Calculated properties

According to r2SCAN, La2Pt5Zn5 (Pmmm, orthorhombic) has a N(EF) of 0.42 per eV per atom.
According to r2SCAN, Y8As4PS3 (R-3m, rhombohedral) has a N(EF) of 0.28 per eV per atom.
At the r2SCAN+rVV10 level, ordered Y3RhTe1.5S0.5 (C2/m, monoclinic) shows a N(EF) of 0.52 per eV per atom.
At the r2SCAN+rVV10 level, Ba6Sb2AsTe (P21/c) shows a N(EF) of 0.27 per eV per atom.